## Zn2SeTe [R3m], (0001) in-plane biaxial strain of -3%, no out-of-plane cell relaxation
PET-MAD-S 1.6 (machine-learned potential) results
remark: without LO-TO splitting
top zone-centre optical mode: 226 cm⁻¹